DFT results

When a freestanding sheet of ordered W0.5Mo0.5SSe is calculated with PBE+rVV10L (remark: doubtful), the ionization energy is 5.35 eV. When a freestanding sheet of Bi3SbTe6 (in-plane ε_xx = ε_yy = -2.4%) is calculated with PBEsol, the ionization energy is 5.00 eV. We ran PBEsol+D3 on a freestanding sheet of BiSbTe3 (in-plane ε_xx = ε_yy = +0.8%) and found that its ionization energy is 5.12 eV. When a sheet of InBr3 is calculated with rSCAN, the ionization energy is 7.73 eV. When a freestanding sheet of BiSbSe3 is calculated with PBE, the ionization energy is 5.70 eV. When a freestanding sheet of InSbSeTe2 (in-plane ε_xx = ε_yy = -0.5%) is calculated with LDA (remark: doubtful), the ionization energy is 5.58 eV. When a freestanding sheet of VS2 is calculated with PBE, the ionization energy is 5.97 eV. When a freestanding sheet of TiF3 (in-plane ε_xx = ε_yy = -2%) is calculated with HSEsol (remark: doubtful: this k-mesh is coarse for a metal), the ionization energy is 6.73 eV. We ran LDA on a freestanding sheet of ZrPbBr6 (in-plane ε_xx = ε_yy = -1.5%) and found that its ionization energy is 6.89 eV. When a freestanding sheet of ordered SnS1.5Se0.5 is calculated with PBE (remark: doubtful), the ionization energy is 6.49 eV. We ran PBE on a sheet of GeS (+1.6% uniaxial strain in its plane, at right angles to a shortest lattice vector, other dimensions held) and found that its ionization energy is 4.63 eV. When a freestanding sheet of Mo3S5Te is calculated with HSE06 (remark: doubtful), the ionization energy is 5.60 eV. When a sheet of GeSnS4 (on the lattice of GeSnSe4) is calculated with PBE, the ionization energy is 6.85 eV. When a freestanding sheet of TiSSe (lattice fixed to that of HfSSe) is calculated with PBE (remark: doubtful), the ionization energy is 5.66 eV. When a freestanding sheet of MoS2 is calculated with r2SCAN, the ionization energy is 6.09 eV. We ran WC on a freestanding sheet of PbCl2 (in-plane ε_xx = ε_yy = +4.5%) and found that its ionization energy is 7.18 eV. We ran PBE on a freestanding sheet of ordered SnS0.5Se0.5 (+2.4% uniaxial strain along the shortest lattice vector, other dimensions fixed) (remark: doubtful) and found that its ionization energy is 4.41 eV. We ran PBE on a freestanding sheet of Sc2SeTe2 (+3% in-plane uniaxial strain perpendicular to the shortest lattice vector, other dimensions fixed) and found that its ionization energy is 5.40 eV. We ran PBE on a freestanding sheet of BN (+2.4% uniaxial strain along the shortest lattice vector, other dimensions fixed) and found that its ionization energy is 5.87 eV. We ran r2SCAN on a freestanding sheet of Bi2Te3 and found that its ionization energy is 5.66 eV. When a freestanding sheet of ordered GaTeCl0.5I0.5 (in-plane ε_xx = ε_yy = +1.5%) is calculated with rSCAN (remark: doubtful), the ionization energy is 6.45 eV. We ran HSE06 on a freestanding sheet of GeBi2S2Te2 (uniaxially strained in-plane by +3.2%, normal to a shortest lattice vector) (remark: doubtful) and found that its ionization energy is 5.90 eV. We ran r2SCAN on a freestanding sheet of ScTeCl (remark: doubtful) and found that its ionization energy is 5.00 eV. When a freestanding sheet of SnO is calculated with PBE, the ionization energy is 5.06 eV. When a sheet of Bi4SeS5 is calculated with PBE (remark: doubtful), the ionization energy is 6.44 eV. We ran PBE on a sheet of SnZnS2 (remark: doubtful) and found that its ionization energy is 6.04 eV. When a freestanding sheet of ordered Zr0.5Ti0.5Se2 is calculated with HSE03 (remark: doubtful: the step to a band edge, which was taken from another method's bands, may not hold here), the ionization energy is 5.43 eV. We ran HSE06 on a freestanding sheet of ordered Hf0.4Zr0.2Ti0.4S2 and found that its ionization energy is 6.61 eV. We ran PBE on a sheet of BiSbSTe2 (-0.5% biaxial strain in its plane) and found that its ionization energy is 5.16 eV. When a freestanding sheet of As2Se3 is calculated with PBE, the ionization energy is 5.39 eV. We ran HSEsol on a freestanding sheet of ordered Sn0.5Ge0.5O (uniaxially strained by -1.2% along a shortest lattice vector) and found that its ionization energy is 6.17 eV. When a sheet of Ge2MoCrTe6 (+1% biaxial strain in its plane) is calculated with LDA, the ionization energy is 5.22 eV.